{"compound": "ordered Mg0.2Cd0.8S0.4Te0.6", "space_group": "R3m, #160", "method": "MACE-MPA-0 (machine-learned potential)", "formation energy [eV atom⁻¹]": -0.61}
{"compound": "ordered CuIn0.5Al0.5S1.5Se0.5", "space_group": "P1, #1", "method": "PBEsol", "transverse sound velocity vt of the polycrystalline aggregate [km s⁻¹]": 2.526, "θD from the mean sound velocity [K]": 310.3}